Simulation summary

Within DFT-r2SCAN, monoclinic Ag2AuTeSe3Br (Cm) is found to have a mean electron mass of 0.15 m_e. Within DFT-HSE06, tetragonal Al4P3As (P-4m2) is found to have a mean electron mass of 0.30 m_e. Within DFT-PBEsol, monoclinic CsVOBr4 (C2) (remark: doubtful) is found to have a mean electron mass of 2.29 m_e. KNa2VO4 (I-42m) was studied in r2SCAN+D3(BJ), where its mean electron mass equals 2.38 m_e. Within DFT-r2SCAN, rhombohedral YRhH6 (R-3m) is found to have a mean electron mass of 0.54 m_e. monoclinic ZnAlSiN3 (P21) was studied in vdW-DF-cx, where its mean electron mass equals 0.34 m_e. Within AM05, monoclinic Sn2GeSiO8 (C2/m) is found to have a mean electron mass of 0.24 m_e. cubic TiRuAl2 (F-43m) was studied in DFT (LDA), where its mean electron mass equals 0.41 m_e.